First-principles data

We ran PBEsol on HSE06 geometries on the germanium-vacancy pair (Ge_Al–Vac_N) in aluminum nitride (AlN) (charge -3, spin 1/2, about Cs symmetry, nucleus: Al with 4 N at 1.83 to 2.02 Å, 2.77 Å from the atom with the most spin) (remark: the isotropic part lacks core polarization) and found that its isotropic ²⁷Al hyperfine coupling a is -4.36 MHz and its axial ²⁷Al hyperfine coupling b (A∥ = a + 2b) is 0.12 MHz.